## rocksalt silver chloride, neutral V_{Cl}, 32-atom supercell, Ag-rich conditions
PBEsol results
defect formation enthalpy ΔH_f: 0.64 eV

## FeNiSe2 [No. 164]
PBEsol results
remark: without LO-TO splitting
top zone-centre optical mode: 232 cm⁻¹